{"formula": "InAl7N8", "sg": "Cm", "case": "Gd on the Al site, an ordered alloy, on the 2a site with 4 N neighbours at a mean 1.91 Å, with chemical potentials relative to the elements of -3.45 eV for Gd and -3.06 eV for Al", "xc": "r²SCAN with HSE06 band edges", "remark": "not converged with the cell's size; the guest's 4f shell is frozen; not checked against measurements", "formation energy with Fermi level at valence band top (charge 0) [eV]": 1.68, "formation energy with Fermi level at valence band top (charge -1) [eV]": 6.99, "formation energy with Fermi level in mid gap [eV]": 1.68}
{"formula": "indium mononitride", "sg": "P63mc", "case": "shear displacement of 1/3[-12-10] across the (10-10) slip plane, between atomic planes 2.08 Å apart, under 3% tensile strain along the plane's normal, counting the work against that constant stress", "xc": "r²SCAN", "remark": "not checked against measurements", "unstable stacking fault energy (relaxed only along the normal) [mJ/m²]": 1427, "fraction of the slip at the energy's maximum (relaxed only along the normal)": 0.5, "greatest restoring stress (relaxed only along the normal) [GPa]": 13.19}
{"formula": "amorphous InGaZnO4 quenched at 3 K/ps", "case": "In atom (bonded to 5 O; 3.87 Å from the defect) at interstitial H (charge -1; as a hydroxyl; nearest metals Zn at 2.4 Å, Ga at 2.5 Å, In at 2.6 Å, In at 2.7 Å and Zn at 3.0 Å)", "xc": "r²SCAN", "remark": "not checked against measurements; a learned potential made the glass; it may ionize in a larger cell; metals trap two of the electrons, and in HSE06 such forms are almost never as stable as charge +1; includes a lasting rearrangement of the glass; without the cell's charged background, about 0.2 eV higher per unit of positive charge; with the core hole its sign may differ", "initial-state In 1s binding-energy shift (relative to its element's mean in the defect-free film) [eV]": 0.38, "initial-state In 1s binding-energy shift (relative to the same atom without the defect) [eV]": 0.10}
{"formula": "Ni2Al3 (10-12)", "sg": "P-3m1", "case": "outer planes as cut: AlNi/AlNi/Al/AlNi at depths of 0.0/0.5/1.3/2.0 Å, axes: 4.0 × 4.0 × 4.9 Å", "xc": "rev-vdW-DF2", "remark": "not checked against measurements", "work function [eV]": 4.8}
{"formula": "oxidative addition reaction MoI4 + HCl → MoHClI4 in the gas phase", "xc": "transition-state theory with Eckart tunneling on PBE0-D3(BJ)//ωB97X-D3(BJ)", "remark": "the same calculation in ωB97M-V missed its lab check on rates; needs a change of spin, so may be far slower; may be far slower at low pressure; a path in another spin may be far faster", "log10 of the rate constant in cm³ molecule⁻¹ s⁻¹ (100 °C, singlet path, high-pressure limit)": -30.4, "log10 of the rate constant in cm³ molecule⁻¹ s⁻¹ (200 °C, singlet path, high-pressure limit)": -26.7, "log10 of the rate constant in cm³ molecule⁻¹ s⁻¹ (300 °C, singlet path, high-pressure limit)": -24.2, "log10 of the rate constant in cm³ molecule⁻¹ s⁻¹ (400 °C, singlet path, high-pressure limit)": -22.5}
{"formula": "zinc-blende GeSi", "sg": "F-43m", "case": "V on Ge's site, ordered model, charge -1, 2 unpaired electrons", "xc": "PBEsol", "remark": "from a small supercell, whose images affect the defect strongly", "distance from V to Si (the 4 nearest Si) [Å]": 2.40, "stretching force constant between V and Si (the 4 nearest Si) [eV/Å²]": 8.2}
{"formula": "amorphous oxide of Ga and Zn in the atomic ratio 5:1", "case": "Ga atom (with a share of the trapped electrons; neighbours O at 1.88, 1.93 and 1.94 Å; nearest metal Ga at 2.47 Å; 2.36 Å from the defect) at interstitial H (charge -1; as a hydroxyl; nearest metals Ga at 2.4 Å, Ga at 2.4 Å, Zn at 2.9 Å, Ga at 2.9 Å and Ga at 3.3 Å)", "xc": "r²SCAN", "remark": "not checked against measurements; a learned potential made the glass; metals trap two of the electrons, and in HSE06 such forms are almost never as stable as charge +1; without the cell's charged background, about 0.2 eV higher per unit of positive charge; with the core hole its sign may differ", "initial-state Ga 1s binding-energy shift (relative to its element's mean in the defect-free film) [eV]": 0.22, "initial-state Ga 1s binding-energy shift (relative to the same atom without the defect) [eV]": 0.49}
{"formula": "Y-doped, O-deficient tetragonal Hf0.5Zr0.5O2 (P42/nmc) with Y on 18.8% of cation sites and compensating vacancies on 4.69% of O sites", "case": "stress-free, one quasi-random Hf13Zr13Y6O61 cell", "xc": "r²SCAN", "remark": "the same calculation in r2SCAN+rVV10 missed its lab check; the tetragonal cell is distorted, and is tetragonal only on average; nearer to cubic than to tetragonal", "mean static permittivity (at fixed strain)": 30.7, "lowest principal static permittivity (at fixed strain)": 27.0, "middle principal static permittivity (at fixed strain)": 27.4, "highest principal static permittivity (at fixed strain)": 37.6}
{"formula": "reaction Cu(Cp)* → Cu* + (Cp)* on Al-terminated θ-CuAl2(001)", "xc": "rev-vdW-DF2", "remark": "this method missed its lab check; the saddle has no imaginary mode on a rigid slab; the surface itself rearranges", "activation barrier from the adsorbed reactant [eV]": 0.39}
{"formula": "gas-phase dissociative ionization e⁻ + Hdmamp → CH2NMe2⁺ + (CH3)2COH + 2 e⁻", "case": "parent molecule: 1-dimethylamino-2-methyl-2-propanol", "xc": "B2GP-PLYP-D3(BJ)//ωB97X-D3(BJ)", "remark": "this method's mean absolute error is over its lab check's limit", "thermochemical threshold energy at 0 K [eV]": 8.60}
{"formula": "clean RuAl(110)", "case": "surface Al atom (bonded to 6 Ru and 2 Al, and to N and Si of the adsorbate; 0.2 Å above the adsorbate-free surface's top heavy atom) beside reacted SiH3(NMe2) (split into C2H7NSi (on Al and Ru) and 2 × H (on Ru)), coverage 1.00 per nm²", "xc": "RPBE ΔSCF on r²SCAN+rVV10 geometries", "remark": "its lab check passed, but had no case like this; other products may be lower", "core-level Al 2p3/2 binding-energy shift (relative to the substrate's own line) [eV]": 0.62}
{"formula": "Si substituting for Sc at the Σ3 (112)[1-10] symmetric tilt grain boundary in L12 Al3Sc", "case": "1.22 solute atoms per nm²", "xc": "PBEsol + Landauer transport", "remark": "the same calculation in r2SCAN missed its lab check on pure metals' clean boundaries; may not be converged", "specific resistance added to the clean boundary's [fΩ m²]": 0, "specific resistance [fΩ m²]": 1.74, "mean electron reflection probability [%]": 49.5, "Landauer conductance per area [×10¹⁵ S/m²]": 0.2850}
{"formula": "isolated Li⁰–Zn⁰ atom pair", "case": "lowest electronic state found, relative to the separate atoms", "xc": "scalar-relativistic CCSD(T)", "remark": "not checked against measurements", "interaction energy (2.2 Å apart) [eV]": 0.372, "interaction energy (2.4 Å apart) [eV]": 0.112, "interaction energy (2.6 Å apart) [eV]": -0.012}
{"formula": "aqueous cleavage of the P-O bond of PO(OH)2-OSi(OH)3 (a cluster model of phosphosilicate glass) by F⁻", "case": "3 further explicit waters, etchant at 1 mol/L, associative path", "xc": "r²SCAN-D4/SMD//B3LYP-D4", "remark": "this method missed its lab check", "Gibbs energy of the reactant complex relative to the separated reactants (25 °C) [kJ/mol]": -44.7, "Gibbs energy of the first transition state relative to the separated reactants (P-F forms and H transfer, 25 °C) [kJ/mol]": 65.1, "Gibbs energy of the intermediate relative to the separated reactants (adduct, 25 °C) [kJ/mol]": 51.8, "Gibbs energy of the second transition state relative to the separated reactants (P-O breaks and H transfer, 25 °C) [kJ/mol]": 65.3, "Gibbs energy of the product complex relative to the separated reactants (25 °C) [kJ/mol]": -46.7}
{"formula": "Al2O3 (amorphous, 7.2 surface OH per nm²)", "case": "surface O atom (bonded to 3 Al; accepting an H bond from O; 2.9 Å below the adsorbate-free surface's top heavy atom) beside intact adsorbed BCl3, coverage 0.90 per nm²", "xc": "PBEsol ΔSCF on r²SCAN+rVV10 geometries", "remark": "its lab check passed, but had no case like this; one small patch, and a learned potential made the glass; the surface is metastable, as it has a lower form; a bond of the surface opens", "core-level O 1s binding energy (from the vacuum level of the adsorbate-free surface, calibrated to one measured line) [eV]": 535.96, "core-level O 1s binding-energy shift (relative to the substrate's own line) [eV]": -0.08}
{"formula": "nitrogen vacancy (V_N) in the vicinity of the Al2O3/Al0.25Ga0.75N(0001) interface", "case": "1.5 Å into the Al0.25Ga0.75N from interface 1, the Ga face, (0001), of Al0.25Ga0.75N against Al2O3, at a site bonded to 1 Al + 3 Ga", "xc": "HSE06", "remark": "one site in one model; one charge is only metastable; the defect moves or rebonds away from this site; this method missed its lab check; includes rebonding", "mass-weighted displacement ΔQ between the charge states (+1/-1) [amu^½ Å]": 15.4}
{"formula": "hydroxylated bixbyite In2O3(111) surface with a bridging OH density of 3.4 nm⁻²", "case": "reaction O-H* + Si2Cl6 → O-Si(SiCl3)Cl2* + HCl (first ligand exchange; SiCl3 = trichlorosilyl), 1.78 nm² cell", "xc": "transition-state theory on HSE06-D3(BJ)//r²SCAN+rVV10", "remark": "r2SCAN+rVV10 missed its lab check on barriers; other bonds change too", "log10 of the rate constant of crossing the barrier in s⁻¹ (from the adsorbed state, 100 °C)": 7.3, "log10 of the rate constant of crossing the barrier in s⁻¹ (from the adsorbed state, 200 °C)": 8.3, "log10 of the rate constant of crossing the barrier in s⁻¹ (from the adsorbed state, 300 °C)": 8.9, "log10 of the rate constant of crossing the barrier in s⁻¹ (from the adsorbed state, 400 °C)": 9.4}
{"formula": "a-SiO2 with an OH site density of 4.1 sites/nm²", "case": "reaction [C2H3O2]* + HfCp(OMe)3 → OMe* + [C2H3O2]Hf(C5H5)(OMe)2 (HfCp(OMe)3 = (cyclopentadienyl)trimethoxohafnium) at a full inhibitor layer of acetic acid (bound by AcOH + OH* → C2H3O2* + H2O; 3.4 per nm²), 1.45 nm² cell", "xc": "r²SCAN+rVV10", "remark": "one patch of a glass that a learned potential made; the slab has a lower form", "reacting Hf-O distance at the transition state (shorter of two) [Å]": 2.08, "reacting Hf-O distance at the transition state (longer of two) [Å]": 2.84, "reacting O-Si distance at the transition state (shorter of two) [Å]": 1.70, "reacting O-Si distance at the transition state (longer of two) [Å]": 2.01}
{"formula": "gas-phase dissociative ionization e⁻ + AlMe2I → AlMeI⁺ + CH3 + 2 e⁻", "xc": "PBE0-D3(BJ)//ωB97X-D3(BJ)", "remark": "not checked against measurements", "thermochemical threshold energy at 0 K [eV]": 10.11}
{"formula": "titanium disilicide", "sg": "Cmcm", "xc": "r²SCAN", "remark": "not checked against measurements", "bulk ballistic conductance per area at 300 K (along [100]) [×10¹⁵ S/m²]": 0.362}
{"formula": "amorphous In-Ga-Zn oxide (In:Ga:Zn = 1:3:2)", "case": "O atom (bonded to 1 Ga and 2 Zn at 1.81 to 2.02 Å), defect-free, quenched sample 3", "xc": "HSE06 on r²SCAN geometries", "remark": "such values missed their lab check; a learned potential made the glass", "quadrupole coupling C_Q of ¹⁷O [MHz]": 3.57}
{"formula": "indium monophosphide", "sg": "F-43m", "case": "Te substituting for P at an intrinsic stacking fault (ISF) on (111), charge +1, relative to its site in the bulk on the polar fault's lower-energy side", "xc": "r²SCAN (VASP)", "remark": "not checked against measurements; uncertain by about 0.005 eV from the potential step across the fault", "site energy (0.4 Å from the fault's middle towards the anion face, in hexagonal stacking) [eV]": 0.005, "site energy (3.0 Å from the fault's middle towards the cation face, in hexagonal stacking) [eV]": -0.009, "site energy (3.9 Å from the fault's middle towards the anion face, in cubic stacking) [eV]": 0.027, "site energy (10.7 Å from the fault's middle towards the anion face, in cubic stacking) [eV]": 0.032}
{"formula": "Br2 adsorbate on the clean (0001) surface of cobalt", "case": "coverage 1.19 per nm², reacted: split into 2 × Br (on Co), 1 Br-Br bond opened", "xc": "r²SCAN+rVV10", "remark": "this method missed its lab check", "reactive adsorption energy from the gas (negative if exothermic) [eV]": -5.01}
{"formula": "filled beta-Mn-type Mo3Pt2N", "case": "r2SCAN structure", "xc": "LAK + Boltzmann transport with a constant mean free path", "remark": "the same calculation in r2SCAN missed its lab check", "ordinary weak-field Hall coefficient at 295 K (negative if electron-like) [×10⁻¹⁰ m³/C]": 1.32}